Simulation summary

Formula; System; Theory; Nearest-neighbor distance from the molecule's Al to surface O [Å]; net molecular charge in the adsorbed state (Bader partitioning) [e]
Cu2O(100) slab with 5.6 bridge-bonded OH per nm² (native Cu oxide model); trimethylaluminium adsorbed, simulation cell cross-section 1.43 nm²; r2SCAN+rVV10; 1.95; 0.02